Relaxed structures from a DFT study of an Al vacancy near the interface of pseudomorphic Al0.25Ga0.75N on GaN(0001)

They can include metastable forms and reference structures, such as a clean host or a free molecule. Learned potentials proposed many of the starting structures, and made any amorphous part.

A periodic cell (Al39Ga280N320, charge -2, net moment 1 μB), relaxed in HSE06:
639
Lattice="12.7344 11.0283 0 -12.7344 11.0283 0 0 0 25.7721" pbc="T T T"
N -0.003 1.841 0.719
N -4.78 4.594 0.717
N -1.595 4.594 0.718
N 1.578 4.597 0.721
N 4.742 4.614 0.746
N -6.369 7.349 0.67
N -3.184 7.351 0.717
N -0.003 7.353 0.673
N 3.176 7.364 0.721
N 6.364 7.358 0.679
N -11.144 10.107 0.718
N -7.967 10.099 0.716
N -4.772 10.1 0.713
N -1.594 10.107 0.717
N 1.591 10.112 0.718
N 4.772 10.112 0.718
N 7.959 10.113 0.719
N 11.141 10.113 0.719
N -6.371 12.84 0.728
N -9.557 12.865 0.679
N -3.183 12.865 0.672
N 0 12.868 0.717
N 3.183 12.867 0.673
N 6.366 12.87 0.717
N 9.549 12.868 0.673
N -4.756 15.639 0.729
N -1.584 15.624 0.714
N 1.591 15.621 0.718
N 4.777 15.622 0.717
N -3.18 18.392 0.716
N 0 18.381 0.671
N 3.181 18.378 0.717
Ga -3.186 3.672 1.337
Ga 3.179 3.673 1.341
Ga -4.782 6.438 1.334
Ga -1.588 6.436 1.336
Ga 1.586 6.437 1.337
Ga 4.775 6.438 1.341
Ga -9.552 9.189 1.346
Ga -6.368 9.188 1.329
Ga -3.187 9.191 1.344
Ga -0.003 9.187 1.335
Ga 6.366 9.184 1.336
Ga 9.551 9.191 1.347
Ga -7.959 11.948 1.33
Ga -4.778 11.95 1.325
Ga -11.137 11.95 1.336
Ga -1.604 11.953 1.331
Ga 1.593 11.953 1.335
Ga 4.769 11.951 1.336
Ga 7.962 11.951 1.337
Ga 11.137 11.952 1.337
Ga -6.368 14.704 1.274
Ga -3.189 14.704 1.325
Ga -0.004 14.706 1.345
Ga 3.182 14.7 1.336
Ga 6.365 14.706 1.349
Ga -4.777 17.46 1.33
Ga -1.591 17.463 1.329
Ga 1.583 17.463 1.334
Ga 4.779 17.465 1.334
Ga -0.002 20.212 1.334
Ga -0.003 3.677 1.351
Ga 3.181 9.194 1.35
N -3.186 3.675 3.298
N -0.004 3.677 3.307
N 3.174 3.672 3.305
N -4.779 6.434 3.296
N -1.591 6.434 3.297
N 1.587 6.436 3.299
N 4.774 6.443 3.305
N -9.554 9.188 3.304
N -6.369 9.186 3.294
N -3.184 9.188 3.303
N -0.001 9.188 3.297
N 3.181 9.194 3.307
N 6.365 9.194 3.298
N 9.55 9.194 3.305
N -11.146 11.947 3.298
N -7.968 11.944 3.299
N -4.771 11.944 3.296
N -1.593 11.947 3.295
N 1.593 11.95 3.297
N 4.772 11.951 3.297
N 7.959 11.951 3.297
N 11.138 11.95 3.298
N -6.37 14.705 3.278
N -3.18 14.7 3.296
N 0 14.705 3.303
N 3.183 14.703 3.297
N 6.366 14.705 3.305
N -4.778 17.47 3.299
N -1.591 17.463 3.294
N 1.588 17.462 3.296
N 4.776 17.462 3.296
N -0.003 20.216 3.296
Ga -0.001 1.837 3.93
Ga -4.776 4.597 3.93
Ga -1.595 4.596 3.931
Ga 1.591 4.596 3.932
Ga 4.779 4.593 3.91
Ga -6.369 7.354 3.931
Ga -3.185 7.352 3.928
Ga -0.001 7.353 3.933
Ga 3.182 7.353 3.931
Ga 6.367 7.354 3.932
Ga -11.145 10.109 3.928
Ga -7.96 10.111 3.926
Ga -4.778 10.112 3.925
Ga -1.593 10.111 3.926
Ga 1.589 10.111 3.929
Ga 4.775 10.111 3.93
Ga 7.957 10.111 3.929
Ga 11.142 10.11 3.929
Ga -9.552 12.865 3.931
Ga -6.369 12.872 3.906
Ga -3.186 12.867 3.926
Ga -0.003 12.866 3.927
Ga 3.182 12.867 3.933
Ga 6.366 12.866 3.93
Ga 9.549 12.867 3.934
Ga -4.782 15.621 3.906
Ga -1.596 15.623 3.925
Ga 1.59 15.624 3.928
Ga 4.773 15.625 3.93
Ga -3.186 18.379 3.926
Ga -0.003 18.38 3.93
Ga 3.181 18.379 3.928
N -0.002 1.838 5.89
N -4.777 4.595 5.889
N -1.595 4.596 5.89
N 1.588 4.597 5.891
N 4.773 4.596 5.88
N -6.369 7.351 5.889
N -3.185 7.351 5.888
N -0.003 7.353 5.891
N 3.18 7.354 5.891
N 6.366 7.355 5.891
N -11.145 10.109 5.888
N -7.96 10.107 5.887
N -4.777 10.108 5.886
N -1.593 10.109 5.887
N 1.59 10.111 5.889
N 4.774 10.111 5.89
N 7.957 10.111 5.889
N 11.142 10.111 5.889
N -9.554 12.865 5.891
N -6.369 12.866 5.877
N -3.184 12.866 5.888
N -0.001 12.866 5.887
N 3.182 12.867 5.891
N 6.366 12.867 5.89
N 9.549 12.867 5.892
N -4.777 15.624 5.877
N -1.592 15.625 5.886
N 1.591 15.624 5.888
N 4.774 15.624 5.889
N -3.183 18.382 5.888
N -0.001 18.381 5.889
N 3.182 18.379 5.888
Ga -3.185 3.677 6.524
Ga -0.001 3.677 6.523
Ga 3.185 3.678 6.516
Ga -4.777 6.434 6.522
Ga -1.594 6.434 6.523
Ga 1.59 6.434 6.523
Ga 4.774 6.431 6.516
Ga -9.552 9.19 6.52
Ga -6.369 9.191 6.52
Ga -3.186 9.191 6.52
Ga -0.002 9.192 6.522
Ga 3.182 9.191 6.523
Ga 6.366 9.191 6.522
Ga 9.55 9.19 6.521
Ga -11.144 11.947 6.522
Ga -7.958 11.948 6.514
Ga -4.779 11.949 6.513
Ga -1.594 11.948 6.519
Ga 1.589 11.948 6.522
Ga 4.774 11.948 6.523
Ga 7.957 11.948 6.523
Ga 11.142 11.947 6.523
Ga -6.368 14.704 6.509
Ga -3.187 14.706 6.513
Ga -0.002 14.705 6.52
Ga 3.182 14.705 6.523
Ga 6.366 14.705 6.524
Ga -4.776 17.459 6.514
Ga -1.594 17.461 6.52
Ga 1.591 17.461 6.521
Ga 4.774 17.462 6.522
Ga -0.001 20.219 6.521
N -3.185 3.677 8.481
N -0.002 3.676 8.482
N 3.182 3.677 8.475
N -4.776 6.433 8.479
N -1.593 6.433 8.48
N 1.59 6.434 8.48
N 4.773 6.434 8.475
N -9.553 9.19 8.48
N -6.368 9.19 8.477
N -3.184 9.19 8.479
N -0.001 9.191 8.479
N 3.182 9.191 8.482
N 6.366 9.192 8.479
N 9.55 9.191 8.48
N -11.145 11.947 8.479
N -7.96 11.947 8.473
N -4.777 11.947 8.472
N -1.592 11.947 8.476
N 1.591 11.948 8.479
N 4.775 11.948 8.48
N 7.957 11.948 8.48
N 11.141 11.948 8.48
N -6.369 14.705 8.473
N -3.185 14.705 8.472
N 0 14.704 8.479
N 3.183 14.705 8.48
N 6.366 14.705 8.483
N -4.776 17.462 8.474
N -1.593 17.462 8.477
N 1.591 17.461 8.478
N 4.774 17.461 8.479
N -0.002 20.219 8.478
Ga -0.001 1.837 9.116
Ga -4.776 4.596 9.117
Ga -1.594 4.596 9.117
Ga 1.593 4.596 9.114
Ga 4.774 4.595 9.109
Ga -6.369 7.353 9.113
Ga -3.185 7.352 9.116
Ga -0.001 7.353 9.114
Ga 3.183 7.351 9.114
Ga 6.366 7.351 9.108
Ga -11.145 10.11 9.114
Ga -7.959 10.111 9.112
Ga -4.778 10.111 9.111
Ga -1.592 10.11 9.114
Ga 1.589 10.11 9.116
Ga 4.775 10.11 9.116
Ga 7.957 10.11 9.115
Ga 11.143 10.11 9.116
Ga -9.551 12.867 9.108
Ga -6.368 12.866 9.108
Ga -3.186 12.867 9.106
Ga -0.002 12.865 9.114
Ga 3.182 12.867 9.114
Ga 6.366 12.866 9.117
Ga 9.55 12.867 9.115
Ga -4.776 15.624 9.108
Ga -1.595 15.624 9.111
Ga 1.591 15.624 9.115
Ga 4.773 15.625 9.117
Ga -3.185 18.379 9.112
Ga -0.001 18.38 9.112
Ga 3.182 18.379 9.115
N -0.002 1.835 11.072
N -4.774 4.597 11.074
N -1.595 4.597 11.073
N 1.593 4.597 11.07
N 4.772 4.597 11.066
N -3.185 7.349 11.072
N -6.368 7.351 11.066
N -0.001 7.352 11.067
N 3.182 7.35 11.07
N 6.366 7.353 11.062
N -11.146 10.11 11.07
N -7.958 10.11 11.068
N -4.779 10.11 11.067
N -1.59 10.11 11.07
N 1.588 10.111 11.072
N 4.776 10.112 11.072
N 7.956 10.112 11.071
N 11.144 10.111 11.072
N -9.552 12.866 11.062
N -6.368 12.863 11.064
N -3.184 12.866 11.06
N 0 12.864 11.07
N 3.183 12.867 11.068
N 6.366 12.864 11.074
N 9.55 12.867 11.068
N -4.774 15.625 11.064
N -1.594 15.625 11.067
N 1.594 15.625 11.072
N 4.772 15.625 11.073
N -3.184 18.378 11.068
N 0 18.381 11.065
N 3.183 18.377 11.072
Ga -3.184 3.674 11.714
Ga 0 3.676 11.7
Ga 3.184 3.674 11.708
Ga -4.779 6.435 11.713
Ga -1.591 6.435 11.713
Ga 1.589 6.434 11.711
Ga 4.777 6.433 11.708
Ga -9.552 9.191 11.699
Ga -6.368 9.189 11.71
Ga -3.185 9.191 11.699
Ga -0.001 9.188 11.713
Ga 3.183 9.19 11.7
Ga 6.366 9.188 11.709
Ga 9.55 9.19 11.699
Ga -11.141 11.948 11.709
Ga -7.961 11.948 11.707
Ga -4.775 11.949 11.706
Ga -1.595 11.949 11.708
Ga 1.592 11.949 11.713
Ga 4.772 11.949 11.713
Ga 7.96 11.948 11.713
Ga 11.14 11.948 11.713
Ga -6.368 14.704 11.694
Ga -3.185 14.702 11.706
Ga -0.002 14.704 11.699
Ga 3.182 14.703 11.713
Ga 6.366 14.705 11.703
Ga -4.778 17.462 11.707
Ga -1.591 17.462 11.709
Ga 1.588 17.463 11.713
Ga 4.776 17.463 11.713
Ga -0.001 20.216 11.712
N -0.001 3.676 13.646
N -9.552 9.19 13.644
N -3.184 9.19 13.644
N 3.183 9.191 13.646
N 9.55 9.191 13.644
N -6.368 14.704 13.637
N 0 14.704 13.643
N 6.366 14.705 13.649
N -3.184 3.642 13.673
N 3.183 3.642 13.665
N -4.806 6.451 13.672
N -1.562 6.451 13.672
N 1.561 6.451 13.669
N 4.804 6.45 13.665
N -6.368 9.154 13.666
N 0 9.155 13.671
N 6.366 9.157 13.666
N -11.115 11.963 13.666
N -7.99 11.963 13.662
N -4.746 11.963 13.661
N -1.621 11.963 13.664
N 1.622 11.965 13.671
N 4.745 11.965 13.672
N 7.988 11.966 13.672
N 11.111 11.965 13.671
N -3.183 14.669 13.661
N 3.183 14.67 13.672
N -4.806 17.479 13.662
N -1.562 17.479 13.665
N 1.56 17.479 13.67
N 4.805 17.479 13.671
N -0.001 20.183 13.67
Ga 0 1.839 14.291
Ga -4.778 4.596 14.293
Ga -1.59 4.595 14.293
Ga 1.591 4.594 14.289
Ga 4.78 4.592 14.289
Al -6.368 7.355 14.278
Ga -3.184 7.356 14.293
Al 0 7.352 14.278
Ga 3.184 7.353 14.289
Al 6.367 7.352 14.27
Ga -11.142 10.108 14.291
Ga -7.961 10.108 14.289
Ga -4.775 10.109 14.289
Ga -1.595 10.109 14.291
Ga 1.593 10.109 14.292
Ga 4.774 10.108 14.291
Ga 7.96 10.107 14.291
Ga 11.14 10.107 14.292
Al -9.551 12.865 14.27
Ga -6.367 12.868 14.287
Al -3.184 12.866 14.269
Ga -0.003 12.869 14.291
Al 3.182 12.867 14.278
Ga 6.366 12.868 14.293
Al 9.55 12.866 14.278
Ga -4.778 15.621 14.287
Ga -1.592 15.622 14.289
Ga 1.587 15.622 14.292
Ga 4.775 15.624 14.293
Ga -3.184 18.381 14.289
Al -0.003 18.379 14.278
Ga 3.182 18.383 14.293
N -0.001 1.873 16.244
N -4.806 4.579 16.247
N -1.562 4.578 16.246
N 1.56 4.578 16.241
N 4.807 4.576 16.239
N -6.368 7.353 16.17
N -3.183 7.387 16.245
N 0.001 7.352 16.171
N 3.182 7.388 16.241
N 6.366 7.356 16.156
N -11.114 10.09 16.243
N -7.99 10.088 16.236
N -4.745 10.088 16.236
N -1.622 10.091 16.243
N 1.622 10.092 16.245
N 4.745 10.093 16.244
N 7.989 10.093 16.243
N 11.112 10.092 16.244
N -9.555 12.864 16.156
N -6.367 12.899 16.231
N -3.18 12.863 16.152
N 0 12.901 16.242
N 3.183 12.867 16.17
N 6.367 12.902 16.246
N 9.55 12.867 16.171
N -4.805 15.605 16.231
N -1.56 15.607 16.235
N 1.561 15.605 16.244
N 4.805 15.607 16.246
N -3.182 18.417 16.236
N -0.002 18.379 16.169
N 3.182 18.414 16.245
Al 0.002 3.676 16.849
Ga 3.184 3.662 16.844
Ga 4.787 6.439 16.844
Al 3.184 9.19 16.849
Al 9.55 9.187 16.85
Al 6.366 14.706 16.849
Ga -3.184 3.668 16.854
Ga -4.784 6.441 16.855
Ga -1.584 6.439 16.855
Ga 1.587 6.436 16.855
Al -9.55 9.191 16.85
Ga -6.368 9.188 16.858
Al -3.186 9.193 16.851
Ga -0.002 9.182 16.855
Ga 6.368 9.178 16.853
Ga -11.133 11.951 16.853
Ga -7.966 11.952 16.851
Ga -4.766 11.953 16.851
Ga -1.605 11.954 16.854
Ga 1.596 11.953 16.854
Ga 4.767 11.951 16.854
Ga 7.966 11.95 16.854
Ga 11.136 11.951 16.854
Al -6.359 14.699 16.852
Ga -3.184 14.692 16.851
Al -0.005 14.705 16.85
Ga 3.181 14.697 16.854
Ga -4.784 17.464 16.851
Ga -1.59 17.462 16.858
Ga 1.581 17.466 16.855
Ga 4.782 17.469 16.855
Ga -0.001 20.208 16.855
N 0 3.676 18.738
N -9.554 9.186 18.736
N -3.182 9.188 18.737
N 3.185 9.191 18.738
N 9.551 9.194 18.736
N -6.359 14.698 18.732
N 0.001 14.703 18.736
N 6.367 14.706 18.739
N -3.184 3.641 18.808
N 3.18 3.632 18.791
N 1.564 6.449 18.809
N -4.808 6.454 18.808
N -1.557 6.451 18.808
N 4.811 6.458 18.791
N -6.368 9.156 18.807
N 0.003 9.15 18.808
N 6.366 9.159 18.806
N -11.117 11.963 18.806
N -8.009 11.961 18.781
N -4.728 11.962 18.78
N -1.618 11.961 18.805
N 1.626 11.966 18.807
N 4.743 11.968 18.808
N 7.991 11.969 18.808
N 11.108 11.968 18.807
N -3.174 14.654 18.78
N 3.184 14.667 18.808
N -4.814 17.497 18.78
N -1.565 17.477 18.807
N 1.556 17.478 18.807
N 4.807 17.481 18.808
N -0.004 20.178 18.807
Ga 0.002 1.845 19.416
Ga -4.783 4.595 19.415
Ga -1.582 4.591 19.414
Ga 1.594 4.585 19.417
Ga 4.808 4.575 19.37
Al 6.374 7.349 19.41
Al -6.368 7.361 19.416
Ga -3.183 7.365 19.417
Al 0.005 7.351 19.415
Ga 3.193 7.356 19.416
Ga -11.136 10.101 19.415
Ga -7.967 10.119 19.428
Ga -4.77 10.122 19.43
Ga -1.601 10.106 19.417
Ga 1.599 10.105 19.414
Ga 4.77 10.105 19.416
Ga 7.968 10.104 19.414
Ga 11.133 10.103 19.416
Al -9.545 12.86 19.41
Al -3.189 12.868 19.413
Ga -0.005 12.876 19.416
Al 3.182 12.867 19.414
Ga 6.367 12.876 19.414
Al 9.551 12.868 19.413
Ga -1.602 15.61 19.43
Ga 1.578 15.617 19.416
Ga 4.781 15.623 19.415
Ga -3.197 18.38 19.428
Al -0.009 18.375 19.416
Ga 3.179 18.39 19.417
Ga -6.365 12.867 19.464
Ga -4.776 15.619 19.464
N 4.53 4.737 21.272
N -6.368 7.345 21.302
N 0.004 7.35 21.304
N 6.373 7.371 21.299
N -6.382 12.672 21.302
N -9.563 12.851 21.299
N -3.177 12.861 21.297
N 3.186 12.866 21.303
N 9.55 12.872 21.302
N -4.617 15.732 21.302
N 0 18.379 21.303
N -0.001 1.876 21.373
N -4.808 4.577 21.372
N -1.563 4.573 21.371
N 1.54 4.575 21.372
N -3.174 7.376 21.373
N 3.177 7.41 21.372
N -8.024 10.04 21.373
N -11.12 10.081 21.372
N -4.718 10.051 21.374
N -1.617 10.085 21.373
N 1.624 10.095 21.371
N 4.745 10.098 21.373
N 7.993 10.105 21.372
N 11.116 10.109 21.372
N 0.004 12.898 21.372
N 6.367 12.908 21.372
N -1.517 15.6 21.374
N 1.571 15.596 21.372
N 4.811 15.604 21.372
N 3.172 18.399 21.373
N -3.16 18.47 21.373
Ga 3.148 3.621 22.006
Ga -3.186 3.67 21.975
Al -0.008 3.674 21.979
Ga -4.783 6.443 21.973
Ga -1.579 6.434 21.976
Ga 1.592 6.435 21.976
Ga 4.804 6.492 22.006
Al -9.562 9.172 21.979
Ga -6.367 9.197 21.963
Al -3.178 9.182 21.977
Ga 0.001 9.182 21.975
Al 3.182 9.202 21.978
Ga 6.376 9.185 21.976
Al 9.559 9.206 21.979
Ga -11.133 11.94 21.976
Ga -7.941 11.945 21.969
Ga -4.8 11.973 21.964
Ga -1.614 11.958 21.972
Ga 1.596 11.954 21.975
Ga 4.768 11.954 21.976
Ga 7.967 11.957 21.976
Ga 11.138 11.958 21.977
Ga -3.221 14.711 21.964
Al 0.006 14.701 21.978
Ga 3.187 14.696 21.975
Al 6.367 14.707 21.976
Ga -4.766 17.445 21.97
Ga -1.601 17.455 21.963
Ga 1.574 17.456 21.974
Ga 4.782 17.469 21.973
Ga -0.007 20.204 21.974
N -3.186 3.639 23.934
N 3.166 3.631 23.945
N -0.006 3.677 23.873
N -4.81 6.452 23.933
N -1.556 6.451 23.935
N 1.557 6.454 23.935
N 4.805 6.471 23.945
N -6.369 9.148 23.929
N -9.56 9.18 23.875
N -3.179 9.183 23.874
N 0.002 9.15 23.934
N 3.181 9.198 23.873
N 6.367 9.158 23.936
N 9.552 9.203 23.875
N -11.114 11.963 23.936
N -8.009 11.952 23.936
N -4.738 11.959 23.934
N -1.625 11.965 23.934
N 1.627 11.969 23.934
N 4.741 11.97 23.934
N 7.992 11.973 23.934
N 11.107 11.972 23.936
N -3.177 14.663 23.934
N 0.006 14.702 23.874
N 3.186 14.665 23.934
N 6.367 14.706 23.871
N -4.806 17.502 23.937
N -1.559 17.482 23.93
N 1.554 17.477 23.934
N 4.808 17.479 23.933
N -0.005 20.178 23.934
N -6.388 14.716 24.076
Ga 0.002 1.843 24.534
Ga -4.781 4.596 24.532
Ga -1.589 4.593 24.535
Ga 1.587 4.592 24.538
Ga 4.8 4.581 24.528
Al 6.375 7.349 24.546
Al -6.369 7.358 24.537
Ga -3.184 7.359 24.532
Al 0.001 7.353 24.542
Ga 3.184 7.36 24.537
Ga -11.14 10.104 24.532
Ga -7.965 10.111 24.524
Ga -4.775 10.118 24.52
Ga -1.6 10.11 24.53
Ga 1.594 10.11 24.533
Ga 4.772 10.107 24.533
Ga 7.964 10.108 24.534
Ga 11.138 10.109 24.534
Al -9.544 12.86 24.546
Ga -6.374 12.908 24.485
Al -3.197 12.873 24.532
Ga -0.007 12.872 24.53
Al 3.182 12.867 24.542
Ga 6.366 12.873 24.533
Al 9.55 12.869 24.543
Ga -4.816 15.606 24.486
Ga -1.602 15.617 24.521
Ga 1.583 15.618 24.533
Ga 4.778 15.623 24.532
Ga -3.19 18.383 24.525
Al -0.008 18.376 24.538
Ga 3.179 18.382 24.532
